First-principles data

compound	symmetry	system	theory	remark	surface energy σ [J/m^2]
Sc2ZrN3	Immm	(001) surface, 14.3 Å film	PBEsol	-	2.77
hexagonal Ti2PdN	P63/mmc	(11-20) face, slab thickness = 4.4 Å	r2SCAN	-	2.19
hexagonal Ti4CrAlN2	P-6m2	(11-20) face, slab thickness = 4.4 Å	PET-OMat-S (machine-learned potential)	-	2.09
tetragonal FePt8	I4/mmm	(110) face, slab thickness = 11.7 Å	PBEsol	-	2.15
orthorhombic cadmium diarsenide (CdAs2)	Pna21	(110) face, slab thickness = 9.9 Å	SCAN	doubtful: it includes the strain energy of another functional's geometry	0.44
tetragonal scandium nickel borocarbide (ScNi2B2C)	I4/mmm	(100) face, slab thickness = 8.4 Å	LDA	doubtful: it includes the strain energy of another functional's geometry	2.81
hexagonal Sc3RhIn3Sn2	P-62m	(10-10) face, slab thickness = 6.3 Å	PBEsol	-	0.93
tetragonal HfNi8	I4/mmm	(100) face, slab thickness = 7.6 Å	PET-OMat-S (machine-learned potential)	-	2.42
orthorhombic FeCo6Ga5	Cmmm	(010) face, slab thickness = 6.0 Å	r2SCAN	doubtful: it includes the strain energy of another functional's geometry	1.52
tetragonal Ru4FeGa5	P4/mmm	(110) face, slab thickness = 8.4 Å	PET-OMat-S (machine-learned potential)	-	1.42
rhombohedral Zr2Nb2C3	R-3m	(11-20) face, slab thickness = 8.0 Å	MACE-MPA-0 (machine-learned potential)	-	2.44
tetragonal RuIn3	P42/mnm	(100) face, slab thickness = 14.0 Å	PBEsol	-	1.55
Cs5CuAs2	R-3m	(10-10) surface, 8.8 Å film	r2SCAN+D3(BJ)-ATM	doubtful: it includes the strain energy of another functional's geometry	0.35
orthorhombic Cs2Pt3Te4	Fmmm	(110) face, slab thickness = 6.0 Å	PBEsol	-	0.64
rhombohedral CsCO3	R-3c	(11-20) face, slab thickness = 5.9 Å	r2SCAN	-	0.16
orthorhombic YTaN2O	Pmc21	(110) face, slab thickness = 9.0 Å	PBEsol	-	2.00